Simulation summary

compound; space group; case; method; result; expt.
Zr8FeCoZn2; I4/mmm, tetragonal; -; PET-OMat-S (machine-learned potential); ΔE_f -0.2 eV per atom; -
baddeleyite-type TiO2; P21/c; +3% uniaxial strain along [010]; PBEsol; effective mass of electrons 1.42 mₑ; unstrained TiO2 (anatase, I41/amd): electron mass 1 m_e (single crystal)
Ba2Ga2O5; Imma; -; mTASK; effective mass of electrons 0.26 mₑ; -
Au4Zn5; I4/mmm, tetragonal; -; PET-OMat-S (machine-learned potential); "elastic stiffness coefficient c11 100.8 GPa; elastic stiffness coefficient c12 126.8 GPa; elastic stiffness coefficient c13 93.73 GPa; elastic stiffness coefficient c33 115.7 GPa; elastic stiffness coefficient c44 26.82 GPa"; -